First-principles data

Nb3Ni2 (I4/mmm), neutral Ni vacancy, 25-atom cell by PBEsol -> density of states N(E) averaged over approximately EF ± 0.4 eV 0.989 states/eV per atom
In₇As₂Sb₅ (C2/m), Sn atom occupying an As lattice site, site fraction 1/6 by PBEsol (remark: doubtful: it relaxed to a cell whose proportions differ from the given one's by over 8%) -> density of states N(E) averaged over approximately EF ± 0.4 eV 0.535 states/eV per atom
uranium trisilicide (Pm-3m), Lu atom occupying a U lattice site, site fraction 1/8 by r2SCAN -> density of states N(E) averaged over approximately EF ± 0.4 eV 0.689 states/eV per atom
tungsten monoboride (C2/c), Br atom occupying a B lattice site, site fraction 1/14 by PBEsol -> density of states N(E) averaged over approximately EF ± 0.4 eV 0.384 states/eV per atom
Sc₁₀Ge₃Te₃ (P-62m) by PBEsol -> density of states N(E) averaged over approximately EF ± 0.4 eV 0.793 states/eV per atom
ScTiCu₄Al₂ (P4/mmm), neutral Cu-on-Al antisite (8-fold site), 32-atom simulation cell by r2SCAN+rVV10 -> density of states N(E) averaged over approximately EF ± 0.4 eV 0.347 states/eV per atom
PdAu₂Ag₅ (Pbam), Ni atom occupying an Ag lattice site (site 1 of 3), x_Ni = 10% by PBEsol -> density of states N(E) averaged over approximately EF ± 0.4 eV 0.439 states/eV per atom
SrTiVO5 (C2/c) by AM05 -> density of states N(E) averaged over approximately EF ± 0.4 eV 0.394 states/eV per atom, DOS spin polarization near EF 60.73 %, largest local spin magnetic moment μ_spin 0.678 μB
spinel cobalt orthogermanate by r2SCAN -> density of states N(E) averaged over approximately EF ± 0.4 eV 0.524 states/eV per atom, DOS spin polarization near EF -100 %, largest local spin magnetic moment μ_spin 2.666 μB [lab value: ordered moment = 3.2 μB (cubic, for Co, 4.2 K)]
MgCu₃Zn₉ (P-1) by vdW-DF-C09 -> density of states N(E) averaged over approximately EF ± 0.4 eV 0.274 states/eV per atom
monoclinic Nb6C5 (C2/m), Na substituting for Nb (site 1 of 2), 1 in 18 by SG4 -> density of states N(E) averaged over approximately EF ± 0.4 eV 0.303 states/eV per atom
LiIrBi₂O₆ (R3), Sb atom occupying a Bi lattice site (site 2 of 2), site fraction 1/6 by PBEsol -> density of states N(E) averaged over approximately EF ± 0.4 eV 0.432 states/eV per atom